First-principles data

At the r2SCAN level, NpH3 [P-3m1] (biaxially strained by +2.4% in the (0001) plane) shows a theoretical energy gap of 0.00 eV.
At the HSE06 level, Co2PtPd [P4/mmm] (-0.5% uniaxial strain along [001]) shows a theoretical energy gap of 0.00 eV.
According to r2SCAN, Mg2As2O7 [P-1] has an electron band mass of 0.43 m0.
According to HSE06, CdHg2S2Se [R3m] (-1.5% biaxial strain in the (0001) plane) has a theoretical min. direct gap of 0.636 eV, a strain energy of 3.627 meV atom⁻¹ and an average of the two in-plane principal stresses (tension taken as positive) of -1.474 GPa.
At the SOGGA level, Ta4Hf3N7 [C2/m] shows a V/N of 10.8 Å^3/atom.
According to PBEsol, Ag4Y3LaO4 [I4mm] (biaxially strained by +2% in the (100) plane) has a density of states within about 0.4 eV of the Fermi energy of 0.240 states/eV per atom, a strain energy of 7.001 meV atom⁻¹ and an average of the two in-plane principal stresses (tension taken as positive) of 3.068 GPa.
In the lab, unstrained SiC (phase not stated) shows an electron mass of 0.6 m_e (mean value). At the HSE06 level, 36H-SiC [P3m1] (+6.75% shear deformation between [0001] and [11-20]) shows an electron band mass of 0.54 m0.
According to HSE06+D3, C3S8 [P-1] (under 1 GPa) has a theoretical energy gap of 2.32 eV.
At the HSE06 level, Y2InGa [P4/mmm] (remark: doubtful: it relaxed to a cell whose proportions differ from the given one's by over 8%) shows a theoretical energy gap of 0.00 eV.
At the PBEsol level, Gd3Se2F4 [I4/mmm] shows a density of states within about 0.2 eV of the Fermi energy of 2.900 states/eV per atom, a near-EF spin polarization of -98.23 %, a GH of 38.20 GPa, an isotropic Young's modulus in the Voigt–Reuss–Hill (VRH) scheme of 99.90 GPa, an elastic tensor component C11 of 149.1 GPa and an elastic tensor component C12 of 60.89 GPa.
At the LDA level, InPbSb [P63mc] (+3% biaxial strain in the (0001) plane) shows a theoretical energy gap of 0.00 eV.
According to SevenNet-l3i5+D3(BJ) (machine-learned potential), ordered Al0.5Ga0.5Te [Cm] has a bulk modulus K of 27 GPa.
At the HSE06 level, B5PAs3Sb [R3m] (biaxially strained by +2% in the (10-10) plane) shows a strain along the (10-10) plane normal of -0.569 %.
According to r2SCAN, WVTa2C3 [Cm] (remark: doubtful: two programs disagree under PBEsol) has an imaginary refractive index (589 nm) of 2.985 and an imaginary refractive index (193 nm) of 2.138.
At the HSE06 level, Al2CoTi [P4/mmm] shows a density of states within about 0.2 eV of the Fermi energy of 0.348 states/eV per atom and an average vF of 6.964 10⁵ m/s.
At the PET-OMat-S (machine-learned potential) level, Mg2CaGe2 [I4/mmm] shows a V/N of 22.6 Å^3/atom.